When ScZrRhAg in No. 129 is calculated with r2SCAN meta-GGA, the density is 7.70 g/cm³, the energy above competing phases is 105 meV/atom, the cohesive energy is 4.99 eV/atom and the states at Fermi level is 0.75 per eV per atom.
When Li3ThSnAs3 in No. 166 is calculated with HSEsol, the density is 5.78 g/cm³ and the energy above competing phases is 56 meV/atom.